NH<sub>3</sub> adsorbed on Al/Ir-terminated IrAl(110), slab area 1.02 × 10⁻¹⁴ cm² per cell by rev-vdW-DF2 (remark: not checked against measurements; at best metastable in rev-vdW-DF2) => coverage-averaged adsorption energy at 7.8/nm², per adsorbate, negative when stable -0.37 eV
an adlayer of PF3 on Co(0001), 0.85 nm² cell by rev-vdW-DF2 (remark: not checked against measurements) => coverage-averaged adsorption energy at 1.2/nm², per adsorbate, negative when stable -1.49 eV, coverage-averaged adsorption energy at 2.4/nm², per adsorbate, negative when stable -1.51 eV, coverage-averaged adsorption energy at 3.5/nm², per adsorbate, negative when stable -1.53 eV, coverage-averaged adsorption energy at 4.7/nm², per adsorbate, negative when stable -1.55 eV, coverage-averaged adsorption energy at 5.9/nm², per adsorbate, negative when stable -1.08 eV
AlF adlayer on the Al-terminated γ-TiAl(110) surface, slab area 1.37 × 10⁻¹⁴ cm² per cell by r2SCAN+rVV10//rev-vdW-DF2 (remark: not checked against measurements; lies above a mixture of thinner and denser layers in rev-vdW-DF2; the slab's lower magnetic state isn't used) => coverage-averaged adsorption energy at 6.6/nm², per adsorbate, negative when stable -2.58 eV
adlayer of tmeda on Si-terminated NiSi2(111), 1.15 nm² cell, tmeda: tetramethylethylenediamine by r2SCAN+rVV10//rev-vdW-DF2 (remark: not checked against measurements; lies above a mixture of thinner and denser layers in rev-vdW-DF2) => coverage-averaged adsorption energy at 1.7/nm², per adsorbate, negative when stable -1.40 eV
CO adsorbed on Hf/N-terminated HfN(100), slab area 1.03 × 10⁻¹⁴ cm² per cell by optB88-vdW//rev-vdW-DF2 (remark: not checked against measurements; the surface itself rearranges; at best metastable in rev-vdW-DF2; a forced packing, past saturation; the program warned about an electronic state) => coverage-averaged adsorption energy at 15.6/nm², per adsorbate, negative when stable -0.61 eV
NH<sub>3</sub>* on Ni-terminated δ-Ni<sub>2</sub>Si(100) (b < a < c), slab area 1.05 × 10⁻¹⁴ cm² per cell by RPBE//rev-vdW-DF2 (remark: not checked against measurements) => coverage-averaged adsorption energy at 1.0/nm², per adsorbate, negative when stable -0.83 eV, coverage-averaged adsorption energy at 1.9/nm², per adsorbate, negative when stable -0.74 eV, coverage-averaged adsorption energy at 2.9/nm², per adsorbate, negative when stable -0.62 eV, coverage-averaged adsorption energy at 3.8/nm², per adsorbate, negative when stable -0.50 eV, coverage-averaged adsorption energy at 4.8/nm², per adsorbate, negative when stable -0.38 eV, coverage-averaged adsorption energy at 5.7/nm², per adsorbate, negative when stable -0.28 eV
an adlayer of CO on Al/Ni-terminated NiAl(110), 0.94 nm² cell by rev-vdW-DF2 (remark: not checked against measurements) => coverage-averaged adsorption energy at 1.1/nm², per adsorbate, negative when stable -1.29 eV, coverage-averaged adsorption energy at 4.3/nm², per adsorbate, negative when stable -1.29 eV, coverage-averaged adsorption energy at 6.4/nm², per adsorbate, negative when stable -1.27 eV, coverage-averaged adsorption energy at 8.5/nm², per adsorbate, negative when stable -1.23 eV, coverage-averaged adsorption energy at 9.6/nm², per adsorbate, negative when stable -1.14 eV, coverage-averaged adsorption energy at 10.7/nm², per adsorbate, negative when stable -1.06 eV
an adlayer of CH3 on Si-terminated CoSi2(111), 1.12 nm² cell by rev-vdW-DF2 (remark: not checked against measurements; at best metastable in rev-vdW-DF2; a forced packing, past saturation) => coverage-averaged adsorption energy at 12.6/nm², per adsorbate, negative when stable -1.42 eV
CO(ads) on Rh(211), slab area 1.07 × 10⁻¹⁴ cm² per cell by RPBE//rev-vdW-DF2 (remark: at best metastable in rev-vdW-DF2; a forced packing, past saturation; may be far too high, as forms that rebuild the surface were set aside) => coverage-averaged adsorption energy at 17.8/nm², per adsorbate, negative when stable -0.30 eV
an adlayer of NO on Ni/Si-terminated NiSi(010) (axes b < a < c), 1.16 nm² cell by optB88-vdW//rev-vdW-DF2 (remark: not checked against measurements; the surface itself rearranges) => coverage-averaged adsorption energy at 8.7/nm², per adsorbate, negative when stable -1.91 eV, coverage-averaged adsorption energy at 10.4/nm², per adsorbate, negative when stable -1.78 eV
adsorbed layer of CO on Si-terminated Mo<sub>5</sub>Si<sub>3</sub>(110), slab area 1.01 × 10⁻¹⁴ cm² per cell by rev-vdW-DF2 (remark: not checked against measurements) => coverage-averaged adsorption energy at 1.0/nm², per adsorbate, negative when stable -1.63 eV, coverage-averaged adsorption energy at 4.0/nm², per adsorbate, negative when stable -1.47 eV, coverage-averaged adsorption energy at 5.0/nm², per adsorbate, negative when stable -1.36 eV, coverage-averaged adsorption energy at 6.0/nm², per adsorbate, negative when stable -1.28 eV, coverage-averaged adsorption energy at 8.0/nm², per adsorbate, negative when stable -1.15 eV, coverage-averaged adsorption energy at 9.9/nm², per adsorbate, negative when stable -1.02 eV
adsorbed NO on the Al-terminated (001) surface of θ-CuAl<sub>2</sub>, slab area 1.46 × 10⁻¹⁴ cm² per cell by r2SCAN+rVV10//rev-vdW-DF2 (remark: not checked against measurements; the surface itself rearranges) => coverage-averaged adsorption energy at 5.5/nm², per adsorbate, negative when stable -4.09 eV, coverage-averaged adsorption energy at 6.8/nm², per adsorbate, negative when stable -3.97 eV